Within r2SCAN+D3(BJ), Ca2MgO3(11-20) in P-3m1 (8.1 Å thick film) is found to have a CBM depth below vacuum of 1.2 eV.